First-principles data

According to r²SCAN, of the electrons alone, at long wavelengths, AlNaSiS<sub>4</sub> in I222, no. 23 has a refractive index of 1.956 and a birefringence of 0.228.
At the DFT (r2SCAN) level, InBP<sub>2</sub>O<sub>8</sub> in I-4, no. 82 shows a volume of 13.2 Å³ per atom.
At the r²SCAN+D4 level, GeNCl in Pca2<sub>1</sub>, no. 29 shows a volume of 19.7 Å³ per atom.
According to r²SCAN, from the Fermi surface, AlInTi<sub>4</sub>N<sub>2</sub> in P-3m1, no. 164 has a mean plasma frequency of 3.30 eV.
According to DFT (PBEsol), PdRuAs<sub>4</sub> in Fdd2, no. 43 has an energy of formation of -0.36 eV per atom.
According to DFT (r2SCAN), Sn<sub>5</sub>Ru<sub>4</sub>Ni<sub>2</sub>Y<sub>3</sub> in Immm, no. 71 has a lowest optical vibration at Γ of -26 cm⁻¹ and a highest vibration at Γ, without the longitudinal shift of 263 cm⁻¹.
At the r²SCAN+rVV10 level, PdBiTe in P-3m1, no. 164 shows an energy of formation of -0.28 eV per atom.
At the r²SCAN+rVV10 level, thallium(III) oxychloride (TlOCl) in Pmmn, no. 59 shows a volume of 20.9 Å³ per atom.
At the r²SCAN+rVV10 level, Zr<sub>5</sub>Sb<sub>4</sub> in P6<sub>3</sub>/mcm, no. 193 shows a volume of 22.0 Å³ per atom.
According to DFT (r2SCAN), RhOsAs<sub>2</sub> in P2<sub>1</sub>/m, no. 11 has a density of 11.72 g/cm³, an energy above competing phases of 203 meV/atom, a cohesive energy of 5.05 eV/atom and a states at Fermi level of 0.27 per eV per atom.
According to r²SCAN with spin-orbit coupling, vacancy-ordered double perovskite rubidium hexabromoplatinate(IV) has a spin splitting at the conduction edge in r2SCAN of 0.000 meV, a spin splitting at the valence edge in r2SCAN of 0.000 meV, a split-off energy of the valence edge in r2SCAN of 0.284 eV, a linear coefficient of the conduction edge's spin splitting in r2SCAN of 0.00 eV Å and a linear coefficient of the valence edge's spin splitting in r2SCAN of 0.00 eV Å.
At the DFT (r2SCAN) level, AlPd<sub>2</sub>Ca<sub>2</sub> in Immm, no. 71 shows an energy of formation of -0.78 eV per atom.